Calculated properties

formula & system & functional & work function [eV] \\
\hline
NiSnBi & (11-20) thin film, film thickness ~8 Å, plane indexed on the ordered lattice, Sb replacing the outermost Sn atoms & HISS & 4.5 \\